Calculated properties

According to r2SCAN+rVV10 on rev-vdW-DF2 geometries, an ordered monolayer of the sulfonic acid C12H26O3S (R-SO3H → RSO3* + H*, R = dodecyl, H* on a surface anion) on HfO2(-111) (monoclinic, clean surface) (2.29 molecules per square nanometre, with 1 in the computational cell) (remark: not checked against measurements) has an average reaction energy per adsorbate (uncoated surface and gas as reference, negative = favourable) of -4.42 eV.
According to rev-vdW-DF2, an ordered monolayer of the thiol C8H18S (R-SH → RS* + ½ H2, R = octyl) on unmodified ruthenium (0001) (5.29 molecules per square nanometre, with 1 in the computational cell) (remark: not checked against measurements) has an average reaction energy per adsorbate (uncoated surface and gas as reference, negative = favourable) of -2.68 eV, an energy change per unit area on reaction of the gas with the uncoated surface (negative if energy is released) of -14.2 eV/nm² and a work function of the unfunctionalized surface of 5.34 eV.
At the r2SCAN+rVV10 on rev-vdW-DF2 geometries level, an ordered monolayer of the phosphonic acid C11H25O3P (R-PO(OH)2 → RPO3H* + ½ H2, R = undecyl) on unmodified copper (111) (4.55 molecules per square nanometre, with 1 in the computational cell) (remark: not checked against measurements) shows an average reaction energy per adsorbate (uncoated surface and gas as reference, negative = favourable) of -2.45 eV and a work function of the unfunctionalized surface of 4.94 eV.
At the BEEF-vdW on rev-vdW-DF2 geometries level, an ordered monolayer of the sulfonic acid C12H26O3S (R-SO3H → RSO3* + ½ H2, R = dodecyl) on unmodified molybdenum (110) (3.58 molecules per square nanometre, with 1 in the computational cell) (remark: not checked against measurements) shows an average reaction energy per adsorbate (uncoated surface and gas as reference, negative = favourable) of -2.85 eV and a work function of the unfunctionalized surface of 4.79 eV.
At the BEEF-vdW on rev-vdW-DF2 geometries level, an ordered monolayer of the thiol C18H38S (R-SH → RS* + ½ H2, R = octadecyl) on unmodified silver (111) (5.56 molecules per square nanometre, with 2 in the computational cell) (remark: not checked against measurements; without the metal adatoms that real thiolates bind) shows an average reaction energy per adsorbate (uncoated surface and gas as reference, negative = favourable) of -1.42 eV.
According to r2SCAN+rVV10 on rev-vdW-DF2 geometries, an ordered monolayer of the silanetriol C2H8O3Si (O-H* + R-Si(OH)3 → O-Si(OH)2R* + H2O, R = ethyl) on β-Si3N4(0001) with surface densities of 6.0 nm⁻² for OH and 6.0 nm⁻² for NH (4 molecules per square nanometre, with 2 in the computational cell) (remark: not checked against measurements; the silanes aren't cross-linked) has an average reaction energy per adsorbate (uncoated surface and gas as reference, negative = favourable) of -0.71 eV.
According to BEEF-vdW on rev-vdW-DF2 geometries, an ordered monolayer of the alkene C14H28 (Si-H* + R-CH=CH2 → Si-CH2CH2R*, R = dodecyl) on H-terminated Si(111) (one H per surface Si atom) (5.21 molecules per square nanometre, with 2 in the computational cell) (remark: not checked against measurements) has an average reaction energy per adsorbate (uncoated surface and gas as reference, negative = favourable) of -0.62 eV.
According to optB88-vdW on rev-vdW-DF2 geometries, an ordered monolayer of the sulfonic acid C10H5F17O3S (R-SO3H → RSO3* + ½ H2, R = 1H,1H,2H,2H-perfluorodecyl) on bare W(110) (2.36 molecules per nm², 1 per cell) (remark: not checked against measurements) has an average reaction energy per adsorbate (uncoated surface and gas as reference, negative = favourable) of -3.52 eV.
According to rev-vdW-DF2, an ordered monolayer of the carboxylic acid C5H10O2 (R-COOH → RCOO* + H*, R = butyl, H* on a surface anion) on bare α-Al2O3(0001) (3.41 molecules per nm², 2 per cell) (remark: not checked against measurements; a surface atom has sunk, which raises the work function, and another form may be as low) has an average reaction energy per adsorbate (uncoated surface and gas as reference, negative = favourable) of -2.50 eV and an energy change per unit area on reaction of the gas with the uncoated surface (negative if energy is released) of -8.5 eV/nm².
According to optB88-vdW on rev-vdW-DF2 geometries, an ordered monolayer of the carboxylic acid C12H24O2 (R-COOH → RCOO* + H*, R = undecyl, H* on a surface anion) on bare (101)-oriented anatase TiO2 substrate (5.17 molecules per square nanometre, with 2 in the computational cell) (remark: not checked against measurements) has an average reaction energy per adsorbate (uncoated surface and gas as reference, negative = favourable) of -2.59 eV.
According to BEEF-vdW on rev-vdW-DF2 geometries, an ordered monolayer of the thiol C11H24S (R-SH → RS* + ½ H2, R = undecyl) on bare TiN(100) surface (3.2 molecules per square nanometre, with 2 in the computational cell) (remark: not checked against measurements) has an average reaction energy per adsorbate (uncoated surface and gas as reference, negative = favourable) of -1.60 eV and a work function of the unfunctionalized surface of 3.14 eV.
At the optB88-vdW on rev-vdW-DF2 geometries level, an ordered monolayer of the thiol C4H10S (R-SH → RS* + ½ H2, R = butyl) on unmodified gold (111) (3.92 molecules per square nanometre, with 2 in the computational cell) (remark: not checked against measurements; without the metal adatoms that real thiolates bind; without the herringbone reconstruction) shows an average reaction energy per adsorbate (uncoated surface and gas as reference, negative = favourable) of -0.91 eV.
At the r2SCAN+rVV10 on rev-vdW-DF2 geometries level, an ordered monolayer of the carboxylic acid C5H10O2 (R-COOH → RCOO* + H*, R = butyl, H* on a surface anion) on ZrO2(-111) (monoclinic, clean surface) (4.51 molecules per square nanometre, with 2 in the computational cell) (remark: not checked against measurements) shows an average reaction energy per adsorbate (uncoated surface and gas as reference, negative = favourable) of -2.29 eV.
According to BEEF-vdW on rev-vdW-DF2 geometries, an ordered monolayer of the phosphonic acid C4H11O3P (R-PO(OH)2 → RPO3H* + H*, R = butyl, H* on a surface anion) on bare wurtzite ZnO(10-10) (2.39 molecules per square nanometre, with 2 in the computational cell) (remark: not checked against measurements; protons moved, so the layer isn't quite the equation's product) has an average reaction energy per adsorbate (uncoated surface and gas as reference, negative = favourable) of -3.16 eV.
According to r2SCAN+rVV10 on rev-vdW-DF2 geometries, an ordered monolayer of the alcohol C10H5F17O (R-OH → RO* + H*, R = 1H,1H,2H,2H-perfluorodecyl, H* on a surface anion) on bare Cu2O(111) (1.61 molecules per nm², 1 per cell) (remark: not checked against measurements; a non-stoichiometric surface may be more stable; protons moved, so the layer isn't quite the equation's product; includes a rearrangement of the surface; the reference surface relaxed to a lower form) has an average reaction energy per adsorbate (uncoated surface and gas as reference, negative = favourable) of -2.06 eV.
At the optB88-vdW on rev-vdW-DF2 geometries level, an ordered monolayer of the alkyne C20H38 (Ge-H* + R-C≡CH → Ge-CH=CHR*, R = octadecyl) on (100)-oriented germanium (2x1 reconstruction, each dimer atom passivated by one hydrogen atom) (3.13 molecules per square nanometre, with 1 in the computational cell) (remark: not checked against measurements) shows an average reaction energy per adsorbate (uncoated surface and gas as reference, negative = favourable) of -4.02 eV.